Formula  Case  Theory  Remark  Result
OH-terminated m-ZrO₂(1̄11) (4.5 bridging OH nm⁻²)  Zn atom (bonded to 2 C, and to 2 O of the surface) of intact adsorbed ZnEt2, at a coverage of 0.75/nm²  HSE06 ΔSCF on r2SCAN+rVV10 geometries  its lab check passed, but had no case like this; its calibration, in a metal, may not carry over; a bond of the surface opens  Zn 2p3/2 BE (vs. E_vac of the adsorbate-free surface, one-point calibration to experiment) 1025.63 eV
bare wurtzite ZnO(101̄0) surface  surface Zn atom (bonded to 2 O, and to 2 Cl of the adsorbate; 1.3 Å above the adsorbate-free surface's top heavy atom) beside the adsorbed product of the step TiCl3* → TiCl2* + Cl* (earlier: TiCl4 dissociates at its bond to Cl), at a coverage of 0.75/nm²  HSE06 ΔSCF on r2SCAN+rVV10 geometries  its lab check passed, but had no case like this; its calibration, in a metal, may not carry over; the product may have lower forms  Zn 2p3/2 BE (vs. E_vac of the adsorbate-free surface, one-point calibration to experiment) 1027.94 eV
(100)-oriented Si₀.₅Ge₀.₅ with a bare surface (tilted dimers, p(2×2) superstructure)  Zn atom (in C2H5Zn; bonded to C, and to Ge of the surface) of reacted ZnEt2 (split into C2H5Zn (on Ge) and C2H5 (on Si)), at a coverage of 0.82/nm²  r2SCAN ΔSCF on r2SCAN+rVV10 geometries  its lab check passed, but had no case like this; one random arrangement of the alloy; its calibration, in a metal, may not carry over; other products may be lower  Zn 2p3/2 BE (vs. E_vac of the adsorbate-free surface, one-point calibration to experiment) 1027.47 eV
clean C54-TiSi₂(001) slab  Zn atom (bonded to 2 C, and to 2 Si and 2 Ti of the surface) of intact adsorbed ZnMe2, at a coverage of 0.64/nm²  RPBE ΔSCF on r2SCAN+rVV10 geometries  its lab check passed, but had no case like this; the thin slab distorts; the surface is metastable, as it has a lower form; its calibration, in a metal, may not carry over  EB(Zn 2p3/2) (EF = 0, calibrated to one experimental line) 1021.55 eV